Simulation summary

Formula  Space group  System  Functional  Remark  Result
Hf2Zr3S10  C2/m  -  PBE+D3(BJ)  doubtful: differences from other cells or methods may come from unequal k-meshes, smearings or other settings  hole effective mass (harmonic mean over directions) 0.639 m_0
Pb4SnS2Se3  R-3m  -  PBE  doubtful: the gap is so narrow that the bands may be inverted  hole effective mass (harmonic mean over directions) 0.109 m_0
Li2AlInTe4  #82  -  PBEsol  -  hole effective mass (harmonic mean over directions) 0.430 m_0; shear modulus (VRH average) 11.14 GPa; Hill-averaged Young's modulus 29.53 GPa; Γ-point frequency of the computational cell's topmost phonon branch 334.4 cm⁻¹; alloy formation enthalpy from the I-42d parent compounds LiInTe2 and LiAlTe2 -0.860 meV atom⁻¹; Poisson's ratio (Hill) 0.325
Hf2ZrS6  #148  -  LDA  -  hole effective mass (harmonic mean over directions) 0.537 m_0
SnWO5  #26  -  PBE  doubtful  hole effective mass (harmonic mean over directions) 2.673 m_0
Al4Sb3Bi  #25  -  PBEsol  -  hole effective mass (harmonic mean over directions) 0.132 m_0; shear modulus (VRH average) 27.38 GPa; Hill-averaged Young's modulus 69.72 GPa; Γ-point frequency of the computational cell's topmost phonon branch 330.1 cm⁻¹; Poisson's ratio (Hill) 0.273; longitudinal sound velocity vl (polycrystalline) 4.308 km s⁻¹
SnGe2SeTe2  #156  -  PBEsol  -  hole effective mass (harmonic mean over directions) 0.109 m_0; shear modulus (VRH average) 30.78 GPa; Hill-averaged Young's modulus 75.13 GPa; elastic stiffness coefficient c11 99.72 GPa; elastic stiffness coefficient c12 21.76 GPa
MoSeTe  #186  -  r²SCAN+rVV10  -  hole effective mass (harmonic mean over directions) 1.088 m_0
P-gold(I) bromide  -  free-standing 2D crystal, layer number N = 1  revTPSS  doubtful  hole effective mass (harmonic mean over directions) 0.521 m_0
3R-tungsten disulfide  -  free-standing 2D crystal, layer number N = 1  PBE  doubtful  hole effective mass (harmonic mean over directions) 0.404 m_0
InGaSe2  #164  free-standing 2D crystal, layer number N = 1  PBE+D3(BJ)  -  hole effective mass (harmonic mean over directions) 3.340 m_0
YNbO4  P21  -  PBE  -  hole effective mass (harmonic mean over directions) 1.982 m_0; shear modulus (VRH average) 69.89 GPa; Hill-averaged Young's modulus 178.1 GPa
Sn2SSe3  #7  free-standing 2D crystal, layer count 2  r²SCAN+D3(BJ)  -  hole effective mass (harmonic mean over directions) 0.396 m_0
CdMnCl4  -  free-standing 2D crystal  WC  doubtful  hole effective mass (harmonic mean over directions) 1.426 m_0
Ba3ZrTiSnO9  #38  -  PBE+U  doubtful  hole effective mass (harmonic mean over directions) 1.354 m_0
Ba3SrCa2Mo2O12  #115  -  TASK  doubtful  hole effective mass (harmonic mean over directions) 1.537 m_0
Y4CaCdSe8  #216  -  r²SCAN  -  hole effective mass (harmonic mean over directions) 0.575 m_0; alloy formation enthalpy from the Fd-3m parent compounds Y2CaSe4 and Y2CdSe4 2.564 meV atom⁻¹
Sn2S3Se  #8  free-standing 2D crystal, layer count 2  rev-vdW-DF2  -  hole effective mass (harmonic mean over directions) 0.457 m_0
In2Al5AsSb4P2  #8  -  PBEsol  -  hole effective mass (harmonic mean over directions) 0.270 m_0; alloy formation enthalpy from the P1 parent compounds In2Al5AsSb6 and In2Al5AsP6 35.16 meV atom⁻¹
Al2PAs  Pmn21  -  SCAN  doubtful  hole effective mass (harmonic mean over directions) 0.454 m_0
Ca4Hf3ZrS12  #6  -  r²SCAN  -  hole effective mass (harmonic mean over directions) 0.649 m_0
In2Al5AsSbP5  #8  -  PBEsol  -  hole effective mass (harmonic mean over directions) 0.366 m_0; alloy formation enthalpy from the P1 parent compounds In2Al5AsSb6 and In2Al5AsP6 19.30 meV atom⁻¹
1T-HfSe2  P-3m1  sheet, 1 layer  PBEsol  -  hole effective mass (harmonic mean over directions) 0.170 m_0
In4SeS3  R3m  -  PBE+D3(BJ)  -  hole effective mass (harmonic mean over directions) 0.193 m_0; shear modulus (VRH average) 16.04 GPa; Hill-averaged Young's modulus 40.71 GPa; elastic stiffness coefficient c11 71.71 GPa; elastic stiffness coefficient c12 23.58 GPa; elastic stiffness coefficient c13 14.49 GPa